GGA-PBE predicts that a (001)-oriented slab of Fe2Ni3 (≈13-Å-thick layer, film plane {110} in the underlying cubic frame, outermost Ni exchanged for Pd) has an average DOS within approximately ±0.2 eV of the Fermi level of 0.926 states/eV per atom, a near-E_F spin polarization of -69.96 % and a largest local magnetic moment (spin contribution) of 2.861 Bohr magnetons. DFT-LDA predicts that orthorhombic ordered Na0.5Li0.5TaO3 in Cmmm has a m_e* of 0.42 m0. GGA-PBE predicts that TaNbAsP in Pc has a ΔE_f of -0.79 eV per atom. HSE06 hybrid DFT predicts that the (11-20) surface of Al2NP in R3m (5.2 Å film) has an ionization potential of 5.73 eV.